Task: estimate the ωB97M-V//ωB97X-D3(BJ) result for the gas-phase dissociation TaF5(AsH3)⁺ (in loosely held pieces) → TaF4(AsH3)⁺ + F (remark: not checked against measurements).
Answer: energy of dissociation at 0 K 3.18 eV

Q: What does HSE06 hybrid DFT give for near-interface oxygen vacancy in a-ZrO2/a-Al2O3 (at a depth of 5.2 Å in amorphous Al2O3 from interface 2, 3-fold coordinated by Al) (remark: one site in one model; a metastable level; a lower structure may be missing; this method missed its lab check)?
A: The thermodynamic transition level ε(+2/+1) relative to the valence band maximum of amorphous ZrO2 is 4.09 eV, the depth of the (+2/+1) defect level below the conduction band edge of amorphous ZrO2 is 0.97 eV, the thermodynamic transition level ε(+2/+1) relative to the valence band maximum of amorphous Al2O3 is 3.87 eV and the depth of the (+2/+1) defect level below the conduction band edge of amorphous Al2O3 is 1.57 eV.

Q: What does LAK on r2SCAN geometries give for a Ga atom (neighbours O at 1.86, 1.88, 1.93 and 1.97 Å; nearest metal Ga at 2.77 Å; 2.04 Å from the defect) at an O vacancy (charge +1; the missing O was bonded to 2 Ga and 2 Zn; nearest metals Ga at 1.8 Å, Ga at 2.0 Å, Zn at 2.5 Å, Zn at 2.5 Å and Zn at 2.8 Å) in amorphous Ga-Zn oxide (Ga:Zn = 2:1) (remark: a learned potential made the glass; this form is never the stable one in HSE06)?
A: The s-orbital spin population in the atom's PAW sphere is 0.035 electrons, the p contribution to the atom's net spin in its projector augmented-wave (PAW) sphere is 0.036 electrons and the d-orbital spin population in the atom's PAW sphere is 0.011 electrons.

Q: What does optB88-vdW//r2SCAN+rVV10 give for the reaction Ru(tmm)(CO)3 → C7H5O3Ru* + H* (by C-H scission; Ru(tmm)(CO)3 = tricarbonyl(trimethylenemethane)ruthenium) at a full inhibitor layer of acetylacetone (enol) (bound by Hacac → C5H7O2* + ½ H2; 2.5 per nm²), less one molecule per cell, on bare (0001) face of ruthenium (1.57 nm² of surface per supercell) (remark: not checked against measurements; the top may be a constrained point on the way into the layer)?
A: The saddle-point energy relative to the isolated reactants is -0.48 eV and the shift of the transition-state energy by the inhibitor, inhibited less uninhibited surface, each at its best site is 2.24 eV.

Task: estimate the r2SCAN+rVV10 result for acetic acid adsorbed on α-cristobalite SiO2(101) with 4.9 single silanols per nm² (molecular adsorption, coverage 0.61 nm⁻²).
Answer: min. d(H···O), H-bond with surface O-H as the donor 1.66 Å, largest-magnitude change in C-O bond length on adsorption (signed) -0.042 Å, largest-magnitude change in O-H bond length on adsorption (signed) 0.025 Å and largest-magnitude change in C-H bond length on adsorption (signed) 0.009 Å

Task: estimate the HSE06 hybrid DFT result for Sn on Se's site in 2H-WSe2 in P63/mmc.
Answer: d_min(Sn–W), q = +1 2.96 Å and off-center displacement of Sn (charge state +1) 0.64 Å

Task: estimate the ωB97X-D3(BJ) result for the reactant complex of the gas-phase protolysis MoO2Cl2 + CH3OH → MoO2(CH3O)Cl + HCl (singlet).
Answer: ΔS(298 K, 1 bar) relative to separated reactants -151.2 J/(mol K) and q_Hirshfeld (first reactant fragment) -0.15 e

Task: estimate the harmonic transition-state theory on rev-vdW-DF2 result for Al(CH3)3Br* dissociation to Al(CH3)2Br* + CH3* on Al3Ti(110)-Al (remark: this method missed its lab check on barriers; only an estimate, as no saddle converged; further bonds break past the saddle).
Answer: log₁₀ of the forward rate constant kf (s⁻¹) at 200 °C 9.1, log₁₀ of the forward rate constant kf (s⁻¹) at 300 °C 9.7 and log₁₀ of the forward rate constant kf (s⁻¹) at 400 °C 10.2

Q: What does r2SCAN meta-GGA give for NiAs-type CuSn (remark: not checked against measurements)?
A: The SF, summed over both spins is 33.2 Å⁻², the average Fermi velocity is 12.8 ×10⁵ m/s and the electronic density of states at the Fermi energy, N(EF) is 0.308 states/(eV atom).

Q: What does harmonic transition-state theory on r2SCAN+rVV10//rev-vdW-DF2 give for cleavage of hydrogen from surface-bound CH2CH, with CH2C and H both staying adsorbed, on θ-CuAl2(001) terminated by aluminum (remark: the same calculation in rev-vdW-DF2 missed its lab check on barriers)?
A: The log₁₀ of the forward rate constant kf (s⁻¹) at 200 °C is 0.5, the log₁₀ of the forward rate constant kf (s⁻¹) at 300 °C is 2.8, the log₁₀ of the forward rate constant kf (s⁻¹) at 400 °C is 4.4 and the log₁₀(k_−1/s⁻¹), reverse step, per site with θ = 1 for each reacting adsorbate, T = 300 °C is 9.5.

Q: What does HSE06-D3(BJ) on r2SCAN+rVV10 geometries give for a bilayer of α-In2Se3-type In2S3 (fourfold side down) in AbBcA AbBcA stacking (sites labeled bottom to top, uppercase for anions and lowercase for cations) (remark: not checked against measurements; a layer's own planes slip at some shifts, so it may keep its form only by symmetry)?
A: The Δφ (electrostatic potential in vacuum, above minus below) is -3390.3 mV.

Q: What does ωB97M-V//ωB97X-D3(BJ) give for the vapor-phase ligand metathesis of NbI5 with SiH2Cl2 giving NbClI4 and SiH2ClI?
A: The quantum tunnelling correction factor at 100 °C from the Eckart model for the highest transition state is 1, the quantum tunnelling correction factor at 200 °C from the Eckart model for the highest transition state is 1, the quantum tunnelling correction factor at 300 °C from the Eckart model for the highest transition state is 1 and the quantum tunnelling correction factor at 400 °C from the Eckart model for the highest transition state is 1.

Q: What does DFT (PBEsol) give for Al,Ta-codoped polar orthorhombic HfO2 (Pca2₁) with 12.5% Al and 12.5% Ta on the cation sites (cell relaxed to zero stress, single Hf24Al4Ta4O64 SQS, all units switched together via the tetragonal structure) (remark: not checked against measurements; the tetragonal structure is no minimum here, so the path may pass by others)?
A: The ferroelectric switching barrier is 35.3 meV per formula unit, the total energy change on polarization reversal with the dopant configuration frozen is -8.9 meV per formula unit and the ferroelectric polarization Ps along c, half of the total reversal 2P_s is 37.1 μC/cm2.

Task: estimate the ωB97X-D3(BJ) result for gaseous IrCp2⁺ (singlet, cation of: bis(cyclopentadienyl)iridium).
Answer: center-to-ligand Ir-C separation 2.178 Å and cyclopentadienyl–iridium–cyclopentadienyl angle 180 °

Q: What does rev-vdW-DF2 give for the Se vacancy (V_Se) in a free-standing puckered GeSe monolayer (remark: not checked against measurements)?
A: The E_f(q = 0), referenced to bulk Se is 2.01 eV, the E_f (q = 0, Ge-rich) is 1.72 eV and the E_f (q = 0, Se-rich) is 2.01 eV.

Task: estimate the rev-vdW-DF2//r2SCAN+rVV10 result for the reaction SbH* → Sb* + H* (decomposition of an adsorbed fragment; the group's H moves to a surface Si atom that is two bonds from its site) bridging the two atoms of one dimer (Si and Si) on otherwise uncovered silicon (001) surface with 2×1 periodicity (slab model with a 2.36 nm² lateral cell) (remark: not checked against measurements).
Answer: E_rxn -0.44 eV